First-principles data

Formula  Case  Method  Remark  Nitrogen binding energy (positive when bound, relative to the free atom) for a charge-conserving reaction at q = 0 [eV]
an O vacancy with added N near the interface of amorphous Al2O3 on amorphous InGaZnO4  5.1 Å into the amorphous Al2O3 from interface 2  r²SCAN  one site in one model; not checked against measurements  5.41